## the first transition state in the aqueous cleavage of the Zr-O bond of Zr(OH)3-OZr(OH)3 (a cluster model of ZrO2) by HF2⁻, 3 further explicit waters, etchant at 1 mol/L, a path on which the metal first binds the new group; at this point: Zr-F forms
ωB97M-V/SMD//B3LYP-D4 results
Zr–O(leaving group) Wiberg bond index: 0.55
Wiberg bond order (WBO) of the forming zirconium–fluorine bond: 0.06

## polar o-ZrO<sub>2</sub> with 6.25% of the cations replaced by Pr and 1.56% of the O sites left vacant as compensation, zero external stress, single Zr<sub>30</sub>Pr<sub>2</sub>O<sub>63</sub> SQS cell, concerted ferroelectric switching via tetragonal geometry
DFT-PBEsol results
remark: the same calculation in r2SCAN+rVV10 missed its lab check; real films switch at far lower fields
E<sub>c</sub> (intrinsic, max. path slope, forward): 7.2 MV/cm
E<sub>c</sub>,int from the path's maximum slope, backward direction: 4.2 MV/cm